According to ωB97M-V//r²SCAN+rVV10, Ti(OiPr)4 adsorbed on Ge(100)-(2×1), with one OH and one H on each dimer, and every OH on the same side of the row (associative (non-dissociative) adsorption at 0.39 nm⁻²) (remark: not checked against measurements; at best metastable, as a reacted form is lower in r2SCAN+rVV10) has an adsorption energy (negative if bound) of -1.22 eV.
According to r²SCAN+rVV10//rev-vdW-DF2, Si2H6 adsorbed on the (111) surface of Rh precovered with 2.5 Me-amd per nm² (1.57 nm² cell, Me-amd: N,N'-dimethylacetamidinate) (remark: the same calculation in rev-vdW-DF2 missed its lab check on clean surfaces; it may split as it lands; the slab's lower magnetic state isn't used) has an adsorption energy (negative if bound) of -0.28 eV.
According to rev-vdW-DF2, TiF4 on Al-terminated Al3Ti(110) with a preadsorbed C2H5 density of 5.7 × 10¹⁴ cm⁻² (slab cell with a surface area of 1.4 nm²) (remark: this method missed its lab check on clean surfaces; the surface itself rearranges; the layer rearranges into a higher form than its reference, and a lower one may exist; an adsorbed state may be short-lived) has an adsorption energy (negative if bound) of -0.63 eV and a change in adsorption energy from the clean surface (positive if weaker) of 1.70 eV.
According to RPBE//rev-vdW-DF2, TiCl4 on Si-terminated C54 TiSi2(111) with a preadsorbed hydrogen density of 17.6 × 10¹⁴ atoms/cm² (slab cell with a surface area of 1.36 nm²) (remark: the same calculation in rev-vdW-DF2 missed its lab check on clean surfaces; the surface itself rearranges; the layer has a lower arrangement that the search missed; the search may have missed a lower arrangement of the layer; may include a further rebuilding of the surface) has an adsorption energy (negative if bound) of 0.37 eV.
According to r²SCAN+rVV10//rev-vdW-DF2, CH2CHCHCCH2* on Al/Cu-terminated η2-CuAl(001), Miller indices in the b < c < a setting (remark: the same calculation in rev-vdW-DF2 missed its lab check) has an adsorption energy (negative if bound) of -2.61 eV and a formation energy (against CH4(g) and H2(g)) of 5.39 eV.
At the RPBE//rev-vdW-DF2 level, Al(N(CH3)2)2F adsorbed on Al-terminated Ni2Al3(10-11) (remark: the same calculation in rev-vdW-DF2 missed its lab check) shows an adsorption energy (negative if bound) of -1.93 eV and a formation energy (against Al(s), CH4(g), NH3(g), HF(g) and H2(g)) of 1.05 eV.
According to optB88-vdW//rev-vdW-DF2, NbBr5 adsorbed on Si-terminated NbSi2(10-12) precovered with 13.7 Si per nm² (1.53 nm² cell) (remark: the same calculation in rev-vdW-DF2 missed its lab check on clean surfaces; the surface itself rearranges; the layer has a lower arrangement that the search missed) has an adsorption energy (negative if bound) of -1.95 eV.
At the r²SCAN+rVV10 level, ClF3 adsorbed on the clean In0.5Ga0.5As(110) surface (associative (non-dissociative) adsorption at 0.69 nm⁻²) (remark: this method missed its lab check; partly dissociated, with a bond stretched by over 18%; the alloy is an ordered stand-in; at best metastable, as a reacted form is lower in r2SCAN+rVV10) shows an adsorption energy (negative if bound) of -1.55 eV.